DFT results

YBiO2Se [Cmcm, no. 63]
functional: DFT (PBEsol)
electron effective mass: 0.55 m_0

Ir2Ag5 [C2/m]
functional: DFT (PBEsol)
density of states within about 0.2 eV of the Fermi energy: 0.851 states/eV per atom
G_VRH: 46.63 GPa
polycrystalline Young's modulus (Hill): 126.8 GPa
Poisson's ratio (Hill): 0.360
longitudinal sound velocity vl (polycrystalline): 3.941 km/s
polycrystalline transverse sound velocity: 1.843 km/s

Pb2FeNbO6 [P4/mmm, no. 123]
functional: hybrid DFT (HSE06)
remark: without LO-TO splitting
highest-frequency Γ mode without LO–TO splitting: 724 cm⁻¹

ScAu4Zn3 [P4/mmm, no. 123]
functional: r2SCAN+SOC
V/N: 16.5 Å³ per atom

ScIrGa [P-6m2]
functional: LAK
V/N: 17.3 Å³ per atom

LuFClI [R3m, no. 160]
functional: HISS
computed minimum vertical band gap: 4.376 eV

CuIr3 [Cmmm], +2.4% uniaxial strain along [100], other dimensions held
functional: PET-OMat-S (machine-learned potential)
frequency of the lowest Γ-point optical mode (negative values denote imaginary frequencies): 16.96 cm⁻¹

V4N2AsSb [P-6m2, no. 187]
functional: DFT (r2SCAN)
ρ_calc: 7.144 g cm⁻³
average nearest-neighbor distance: 2.196 Å
lattice parameter along the a axis: 3.132 Å
lattice parameter c: 11.72 Å
⟨d⟩ from the V site to its 3 NNs: 2.045 Å